Computed values

With LAK on r2SCAN geometries, we obtain for a Ga atom (bonded to 5 O; 3.76 Å from the defect) at interstitial H (charge -1; as a hydroxyl; nearest metals Zn at 2.4 Å, Zn at 2.6 Å, Ga at 2.7 Å, In at 2.7 Å and In at 3.0 Å) in amorphous mixed oxide of indium, gallium and zinc in the atomic proportions 3:2:1 (remark: such values missed their lab check; a learned potential made the glass; metals trap two of the electrons, and in HSE06 such forms are almost never as stable as charge +1; includes a lasting rearrangement of the glass) a quadrupole coupling C_Q of ⁷¹Ga of 9.9 MHz.

With LAK on r2SCAN geometries, we obtain for a Ga atom (bonded to 4 O; 3.80 Å from the defect) at interstitial H (charge -1; as H on metal; nearest metals Zn at 1.6 Å, Ga at 1.9 Å, Ga at 2.9 Å, Ga at 2.9 Å and Ga at 3.0 Å) in amorphous oxide of Ga and Zn in the atomic ratio 2:1 (remark: such values missed their lab check; a learned potential made the glass; usually not the lowest form at this charge) a quadrupole coupling C_Q of ⁷¹Ga of 17.7 MHz.

Calculations on a Ga atom (bonded to 6 O; 3.80 Å from the defect) at an O vacancy (charge 0; the missing O was bonded to 4 In; nearest metals In at 1.6 Å, In at 2.2 Å, In at 2.2 Å, In at 2.6 Å and In at 3.6 Å) in amorphous In-Ga oxide (In:Ga = 2:1) with r²SCAN (remark: such values missed their lab check; a learned potential made the glass) yield a quadrupole coupling C_Q of ⁷¹Ga of -15.8 MHz and a field-gradient asymmetry η of 0.33.

Calculations on a Ga atom (bonded to 5 O; 3.95 Å from the defect) at interstitial H (charge -1; as a hydroxyl; nearest metals Ga at 2.4 Å, Zn at 2.5 Å, In at 2.6 Å, Zn at 2.8 Å and Zn at 2.8 Å) in amorphous In-Ga-Zn oxide (In:Ga:Zn = 1:3:2) with r²SCAN (remark: such values missed their lab check; a learned potential made the glass; metals trap two of the electrons, and in HSE06 such forms are almost never as stable as charge +1) yield a quadrupole coupling C_Q of ⁷¹Ga of -15.2 MHz and a field-gradient asymmetry η of 0.67.

Calculations on a Ga atom (bonded to 5 O; 2.46 Å from the defect) at interstitial H (charge +1; as a hydroxyl; nearest metals Ga at 2.4 Å, Ga at 2.5 Å, Ga at 3.2 Å, Ga at 3.2 Å and In at 3.5 Å) in amorphous mixed oxide of indium, gallium and zinc in the atomic proportions 2:3:1 with LAK on r2SCAN geometries (remark: such values missed their lab check; a learned potential made the glass; includes a lasting rearrangement of the glass; the sign means little, as η is near 1) yield a quadrupole coupling C_Q of ⁷¹Ga of -15.9 MHz.

With r²SCAN, we obtain for a Ga atom (bonded to 5 O; 3.78 Å from the defect) at an O vacancy (charge 0; the missing O was bonded to 3 Ga; nearest metals Ga at 1.4 Å, Ga at 1.6 Å, Ga at 2.6 Å, Ga at 3.3 Å and Ga at 3.3 Å) in amorphous oxide of Ga and Zn in the atomic ratio 5:1 (remark: such values missed their lab check; a learned potential made the glass; includes a lasting rearrangement of the glass) a quadrupole coupling C_Q of ⁷¹Ga of -8.7 MHz and a field-gradient asymmetry η of 0.76.

With LAK on r2SCAN geometries, we obtain for a Ga atom (neighbours O at 1.79, 1.82 and 1.86 Å; H at 1.68 Å; nearest metal Zn at 3.17 Å; 1.68 Å from the defect) at an O vacancy holding one H (charge +1; as H on metal; the missing O was bonded to 1 Ga and 2 Zn; nearest metals Ga at 1.8 Å, Zn at 1.9 Å, Zn at 2.4 Å, Zn at 3.3 Å and Zn at 3.4 Å) in amorphous oxide of Ga and Zn in the atomic ratio 1:2 (remark: such values missed their lab check; a learned potential made the glass) a quadrupole coupling C_Q of ⁷¹Ga of -11.5 MHz and a field-gradient asymmetry η of 0.87.

Calculations on a Ga atom (bonded to 4 O at 1.79 to 1.91 Å) (the higher in coupling of 2 such) in amorphous oxide of In and Ga in the atomic ratio 1:5 (quenched, defect-free, sample ID 4) with HSE06 on r2SCAN geometries (remark: such values missed their lab check; a learned potential made the glass) yield a quadrupole coupling C_Q of ⁷¹Ga of 29.1 MHz.

With r²SCAN, we obtain for a Ga atom (bonded to 4 O; 3.77 Å from the defect) at an O vacancy (charge +2; the missing O was bonded to 2 Ga and 1 Zn; nearest metals Ga at 1.7 Å, Ga at 2.0 Å, Zn at 2.3 Å, Ga at 2.6 Å and Ga at 2.7 Å) in amorphous oxide of Ga and Zn in the atomic ratio 1:1 (remark: such values missed their lab check; a learned potential made the glass) a quadrupole coupling C_Q of ⁷¹Ga of -20.8 MHz and a field-gradient asymmetry η of 0.81.

Calculations on a Ga atom (bonded to 4 O; 3.51 Å from the defect) at an O vacancy (charge +2; the missing O was bonded to 1 Ga and 3 Zn; nearest metals Zn at 2.1 Å, Zn at 2.3 Å, Ga at 2.9 Å, Zn at 2.9 Å and Zn at 3.4 Å) in amorphous In-Ga-Zn oxide (In:Ga:Zn = 1:1:2) with LAK on r2SCAN geometries (remark: such values missed their lab check; a learned potential made the glass) yield a quadrupole coupling C_Q of ⁷¹Ga of 8.0 MHz.

With HSE06 on r2SCAN geometries, we obtain for a Ga atom (bonded to 4 O; 3.46 Å from the defect) at an O vacancy with one H 3.0 Å away (charge -1; as H on metal; the missing O was bonded to 3 Ga; the metals nearest to the vacant site are Ga at 1.5 Å, Ga at 1.8 Å, Ga at 2.3 Å, Ga at 3.2 Å and Ga at 3.5 Å) in amorphous-phase Ga2O3 (remark: such values missed their lab check; a learned potential made the glass; metals trap two of the electrons) a quadrupole coupling C_Q of ⁷¹Ga of 20.2 MHz.

With HSE06 on r2SCAN geometries, we obtain for a Ga atom (bonded to 4 O; 2.95 Å from the defect) at an O vacancy holding two H (charge +2; as one H on metal and a hydroxyl; the missing O was bonded to 3 Ga; nearest metals Ga at 1.8 Å, Ga at 2.3 Å, Ga at 2.7 Å, Ga at 3.0 Å and Ga at 3.0 Å) in amorphous oxide of In and Ga in the atomic ratio 1:2 (remark: such values missed their lab check; a learned potential made the glass) a quadrupole coupling C_Q of ⁷¹Ga of 23.2 MHz.